DFT results

- TaNb3Co8 (P-4m2, no. 115): DFT-LDA unit-cell parameter a 4.660 Å, c-axis lattice parameter 6.590 Å
- NiAgCu2Al2 (P4mm, no. 99), Au_Ni center, substituted fraction x = 1/4: GGA-PBE unit-cell parameter a 3.087 Å, c-axis lattice parameter 8.721 Å, avg. dopant–NN distance (10 neighbors) 2.668 Å, relative change in mean atomic volume 2.483 %
- CdAs2 (cadmium diarsenide) (I4122, no. 98), Al_Cd center, substituted fraction x = 1/8: r²SCAN unit-cell parameter a 7.976 Å, c-axis lattice parameter 4.747 Å, avg. dopant–NN distance (4 neighbors) 2.583 Å, relative change in mean atomic volume -1.144 %
- BiSbBr6 (R3, no. 146), Pb_Bi center, substituted fraction x = 1/4: PBE+D3(BJ) unit-cell parameter a 7.086 Å, c-axis lattice parameter 18.99 Å, avg. dopant–NN distance (6 neighbors) 3.024 Å, relative change in mean atomic volume -0.134 %
- tolbachite (copper dichloride), Au_Cu center, doped with 8.33% gold: PBE+D3(BJ) unit-cell parameter a 6.930 Å, b lattice parameter 3.329 Å, c-axis lattice parameter 6.618 Å, avg. dopant–NN distance (4 neighbors) 2.334 Å, relative change in mean atomic volume 1.528 %
- In4TeSeS2 (P3m1, no. 156), Sb_Te center, at a (0001) biaxial strain of -1.5% (ordered structure's axes), site fraction 1/4: PBE+D3(BJ) unit-cell parameter a 3.976 Å, c-axis lattice parameter 16.81 Å, avg. dopant–NN distance (3 neighbors) 2.829 Å, relative change in mean atomic volume 0.460 %
- WMoSe4, isolated sheet: GGA-PBEsol unit-cell parameter a 3.271 Å, b lattice parameter 5.666 Å, average distance from each atom to its closest neighbor 2.520 Å, thickness excluding van der Waals radii 3.340 Å, mean bond length at the Se site for 3-fold coordination 2.521 Å
- Mg2CdZn3Te6 (P3m1, no. 156), Sb_Te center (site 4 of 6), doped with 4.17% antimony: GGA-PBEsol unit-cell parameter a 4.405 Å, c-axis lattice parameter 21.91 Å, avg. dopant–NN distance (4 neighbors) 2.607 Å, relative change in mean atomic volume -0.161 %
- Ta3CN2 (Imm2, no. 44), Si_C center (site 2 of 2), doped with 25% silicon: GGA-PBEsol unit-cell parameter a 3.003 Å, b lattice parameter 5.806 Å, c-axis lattice parameter 15.58 Å, avg. dopant–NN distance (6 neighbors) 2.380 Å, relative change in mean atomic volume 4.329 %
- WTiTe2Se2, isolated sheet: GGA-PBEsol (remark: doubtful) unit-cell parameter a 3.348 Å
- SnWO5 (Pm), V substituting for W (site 1 of 2), 1 in 4: r²SCAN unit-cell parameter a 6.411 Å, b lattice parameter 3.750 Å, c-axis lattice parameter 7.376 Å, avg. dopant–NN distance (6 neighbors) 2.012 Å, relative change in mean atomic volume -1.077 %
- ZrCuSiAs (P4/nmm): GGA-PBE unit-cell parameter a 3.675 Å, c-axis lattice parameter 9.688 Å, mass density 6.544 g/cm³, average distance from each atom to its closest neighbor 2.607 Å, shortest interatomic distance d_min 2.529 Å; vs observed: a = 3.674, c = 9.571 Å (ZrCuSiAs type)
- vacancy-ordered double perovskite cesium hexachlorotellurate(IV) (Fm-3m, no. 225): r²SCAN unit-cell parameter a 10.57 Å; vs observed: a = 10.45 Å (J1_1 (K2PtCl6 type))
- HfO2 (hafnium(IV) oxide), (100) surface slab, slab thickness of about 9 Å: GGA-PBEsol unit-cell parameter a 3.552 Å, b lattice parameter 5.131 Å, average distance from each atom to its closest neighbor 2.042 Å, thickness excluding van der Waals radii 7.245 Å
- NbMoS3Se (P3m1, no. 156), Br_S center (site 2 of 3), substituted fraction x = 1/12: PBE+D3(BJ) unit-cell parameter a 3.262 Å, c-axis lattice parameter 12.07 Å, avg. dopant–NN distance (3 neighbors) 2.586 Å, relative change in mean atomic volume 0.188 %
- Bi2Sb2SeTe5 (Pm): r2SCAN+D3(BJ) unit-cell parameter a 7.459 Å, b lattice parameter 4.304 Å, c-axis lattice parameter 10.55 Å, mass density 6.938 g/cm³, average distance from each atom to its closest neighbor 2.945 Å, lattice angle β of the conventional cell 103.2 deg
- NbP (niobium monophosphide) (I41md, no. 109): GGA-PBEsol unit-cell parameter a 3.317 Å, c-axis lattice parameter 11.30 Å, mass density 6.616 g/cm³, average distance from each atom to its closest neighbor 2.518 Å, shortest interatomic distance d_min 2.518 Å; vs observed: a = 3.334, c = 11.378 Å (β, NbAs type), density = 6.5 g/cm³ (tetragonal, 298 K)
- Cd2ZnSeSTe (Pmm2, no. 25): GGA-PBE unit-cell parameter a 4.284 Å, b lattice parameter 4.333 Å, c-axis lattice parameter 18.33 Å
- CeOS (P3m1): PBE+D3(BJ) unit-cell parameter a 3.874 Å, c-axis lattice parameter 13.42 Å, mass density 5.372 g/cm³, average distance from each atom to its closest neighbor 2.458 Å, mean interlayer distance 13.42 Å
- BP (boron monophosphide) (I-4m2, no. 119), Be_B center, doped at 1 in 16, biaxially strained by +1.5% in the (001) plane: GGA-PBE unit-cell parameter a 3.264 Å, c-axis lattice parameter 4.545 Å, avg. dopant–NN distance (4 neighbors) 2.070 Å, relative change in mean atomic volume 0.577 %
- ZrTaC2 (P4/mmm, no. 123): GGA-PBE unit-cell parameter a 3.247 Å, c-axis lattice parameter 4.565 Å
- rhombohedral CsGeBr3 (R3m), In substituting for Ge, 1 in 7: GGA-PBEsol unit-cell parameter a 7.777 Å, c-axis lattice parameter 9.571 Å, avg. dopant–NN distance (6 neighbors) 2.830 Å, relative change in mean atomic volume 0.296 %
- MgCd2Se3 (P63mc, no. 186): GGA-PBE unit-cell parameter a 4.344 Å, c-axis lattice parameter 21.19 Å, mass density 4.662 g/cm³, average distance from each atom to its closest neighbor 2.641 Å, shortest interatomic distance d_min 2.603 Å
- Li2CdPb (Fm-3m, no. 225), Mg_Cd center, substituted fraction x = 1/8: GGA-PBEsol unit-cell parameter a 6.731 Å, avg. dopant–NN distance (8 neighbors) 2.972 Å, relative change in mean atomic volume 0.273 %